First-principles data

| Compound | Space group | Method | Result | measured |
|---|---|---|---|---|
| HCl | P4/nmm | r2SCAN+D4 | density 1.49 g/cm³; energy above competing phases 37 meV/atom | HCl (β, Fm-3m): density 1.47 g/cm³ (107 K) |
| tetragonal ZrCa3N4 | I4/mmm | r2SCAN+rVV10, from the optical spectrum | plasma energy of the free electrons 2.64 eV | - |